{"formula": "gas-phase ligand exchange Ti(N(CH3)2)2Cl2 + AlCl3 → Ti(N(CH3)2)Cl3 + Al(N(CH3)2)Cl2", "xc": "collision-limit rate theory on ωB97M-V//ωB97X-D3(BJ)", "remark": "not checked against measurements; no saddle was found, and the real rate may be far lower; the pair may be trapped as a complex", "log10 of an upper bound on the reaction probability per collision (100 °C, high-pressure limit)": -0.5, "log10 of an upper bound on the reaction probability per collision (200 °C, high-pressure limit)": -0.4, "log10 of an upper bound on the reaction probability per collision (300 °C, high-pressure limit)": -0.4, "log10 of an upper bound on the reaction probability per collision (400 °C, high-pressure limit)": -0.3}
{"formula": "Si-site vacancy with 2 H atoms added, near the interface of SiO2 on (001) Si0.75Ge0.25 strained to Si", "case": "3.5 Å into the Si0.75Ge0.25 from interface 1", "xc": "DFT (r2SCAN)", "remark": "one site in one model; this method missed its lab check", "Si-H bond length (charge state 0) [Å]": 1.481, "harmonic Si-H stretch wavenumber (charge state 0) [cm-1]": 2214, "anharmonic Si-H stretch wavenumber (charge state 0) [cm-1]": 2132, "harmonic Si-D stretch wavenumber (charge state 0) [cm-1]": 1593, "anharmonic Si-D stretch wavenumber (charge state 0) [cm-1]": 1550}